Computed values

r2SCAN+rVV10 predicts that monoclinic Sn<sub>3</sub>NbS<sub>2</sub>Se<sub>6</sub> (P2/m) has a mean density of states in a window of roughly ±0.4 eV centred on E<sub>F</sub> of 0.222 states/eV per atom.
r2SCAN+rVV10 predicts that orthorhombic SnPbSe<sub>2</sub> (Amm2) has a computed direct gap E<sub>g</sub>,dir of 0.815 eV.